Compound  Space group  Functional  Remark  Maximum on-site magnetic moment [μ_B]  Saturation magnetic polarisation Js [T]  FM stabilisation energy against the most favourable competing order [meV per magnetic atom]
Eu2InO6Ta  P21/c, no. 14  r²SCAN  the magnetic order is undecided  6.69  1.23  1